Computed values

r²SCAN run on Co at the Σ5 (210)[001] symmetric tilt grain boundary in fcc Rh, substituting for Rh, 1.24 solute atoms per nm² finished: shortest Co-Rh distance = 2.32 Å, Bader charge of the Co solute = 0.45 e, expansion normal to the boundary, relative to the clean one = -0.04 Å, magnetic moment of the Co solute = 2.14 μB